Relaxed structures from a DFT study of a free-standing (100) film of 6 cation layers cut from β (C2/m) Ga2O3; indexed on a 12.2 × 3.0 × 5.8 Å cell, 2×1 cell, with 1 H2O taken up on each face per 35 Å² cell

They can include metastable forms, forms that only their symmetry keeps from distorting, and reference structures, such as a clean host or a free molecule. Many lattices were held, and may come from another functional. Learned potentials proposed many of the starting structures, and made any amorphous part.

A film (24 Ga, 4 H and 38 O atoms), relaxed in r2SCAN+rVV10:
66
Lattice="6.0842 0 0 0 5.8131 0 0 0 33.9" pbc="T T F"
O 6.059 3.177 6.999
H 0.741 3.774 7.049
H 5.293 3.774 7.042
O 1.52 1.591 8.96
O 4.506 1.591 8.96
O 1.531 4.14 8.956
O 4.495 4.139 8.956
Ga 6.054 2.815 9.114
Ga 3.013 2.856 9.255
Ga 1.503 5.771 9.862
Ga 4.523 5.771 9.861
O 3.013 5.787 10.933
O 6.054 5.78 10.904
O 3.014 2.845 11.133
O 6.056 2.844 11.057
Ga 1.473 2.868 12.124
Ga 4.556 2.868 12.123
Ga 3.011 5.679 12.867
Ga 6.053 5.691 12.859
O 1.482 1.252 13.046
O 4.541 1.252 13.046
O 1.482 4.48 12.989
O 4.541 4.48 12.989
O 3.01 0.087 14.876
O 6.053 0.091 14.883
O 3.01 2.687 14.946
O 6.052 2.691 14.948
Ga 1.487 1.469 15.051
Ga 4.532 1.469 15.051
Ga 3.01 4.295 15.834
Ga 6.051 4.3 15.835
O 1.49 4.335 16.874
O 4.53 4.335 16.874
O 1.489 1.356 16.981
O 4.529 1.356 16.981
Ga 3.009 1.393 18.021
Ga 6.051 1.389 18.019
Ga 1.487 4.219 18.803
Ga 4.533 4.218 18.804
O 3.01 3.002 18.909
O 6.052 2.998 18.907
O 3.013 5.602 18.978
O 6.053 5.599 18.972
O 1.485 4.44 20.805
O 4.542 4.44 20.809
O 1.487 1.213 20.862
O 4.543 1.213 20.87
Ga 3.014 0.01 20.987
Ga 6.057 0.003 20.995
Ga 1.475 2.825 21.727
Ga 4.554 2.826 21.736
O 3.01 2.858 22.728
O 6.061 2.857 22.793
O 3.015 5.725 22.922
O 6.065 5.727 22.948
Ga 1.509 5.74 23.995
Ga 4.531 5.74 23.989
Ga 3.023 2.841 24.608
Ga 6.03 2.84 24.732
O 1.524 1.56 24.904
O 4.511 1.566 24.872
O 1.524 4.116 24.922
O 4.512 4.11 24.891
H 0.753 2.064 26.892
O 0.153 2.826 26.884
H 0.748 3.592 26.901

A film (24 Ga, 4 H and 38 O atoms), relaxed in r2SCAN+rVV10:
66
Lattice="6.0842 0 0 0 5.8131 0 0 0 33.9" pbc="T T F"
H 0.801 2.151 7.004
O 0.203 2.916 7.019
H 0.802 3.68 7.01
O 1.574 1.626 8.982
O 4.562 1.631 9.011
O 1.575 4.182 8.999
O 4.562 4.176 9.03
Ga 6.081 2.903 9.169
Ga 3.073 2.902 9.295
Ga 1.559 0.002 9.909
Ga 4.581 0.002 9.913
O 0.031 0.012 10.955
O 3.066 0.013 10.981
O 0.026 2.88 11.109
O 3.06 2.879 11.176
Ga 1.524 2.907 12.176
Ga 4.603 2.907 12.166
Ga 0.022 5.728 12.907
Ga 3.063 5.72 12.916
O 1.536 4.519 13.041
O 4.592 4.519 13.033
O 1.534 1.292 13.096
O 4.591 1.293 13.092
O 0.017 0.133 14.93
O 3.061 0.129 14.924
O 0.016 2.734 14.993
O 3.058 2.73 14.991
Ga 1.536 1.512 15.098
Ga 4.581 1.512 15.097
Ga 0.013 4.342 15.881
Ga 3.056 4.338 15.88
O 1.536 4.378 16.919
O 4.576 4.378 16.919
O 1.535 1.401 17.026
O 4.576 1.402 17.026
Ga 0.013 1.437 18.064
Ga 3.055 1.441 18.065
Ga 1.531 4.267 18.848
Ga 4.576 4.266 18.848
O 0.012 3.045 18.952
O 3.054 3.05 18.954
O 0.012 5.646 19.015
O 3.054 5.65 19.022
O 1.524 1.263 20.906
O 4.581 1.263 20.906
O 1.524 4.49 20.851
O 4.583 4.49 20.851
Ga 0.01 0.052 21.038
Ga 3.053 0.061 21.029
Ga 1.513 2.874 21.773
Ga 4.595 2.874 21.773
O 0.011 2.904 22.838
O 3.053 2.903 22.764
O 0.009 5.783 22.993
O 3.052 5.777 22.963
Ga 1.542 5.797 24.034
Ga 4.562 5.798 24.035
Ga 3.05 2.902 24.642
Ga 0.008 2.941 24.781
O 1.57 1.615 24.94
O 4.534 1.616 24.94
O 1.558 4.164 24.935
O 4.545 4.164 24.936
H 0.779 1.983 26.847
H 5.331 1.986 26.858
O 0.014 2.582 26.896
